First-principles data

YRuRhB<sub>2</sub> (space group No. 119) by r²SCAN → n(B 2p) per atom summed over filled states 2.4, centroid of the occupied B 2p PDOS (E<sub>F</sub> = 0) -3.65 eV
MnTi<sub>2</sub>S<sub>6</sub> (space group No. 164) by r²SCAN+rVV10 → MFA critical temperature T<sub>c</sub> 226 K, T<sub>CW</sub> 224 K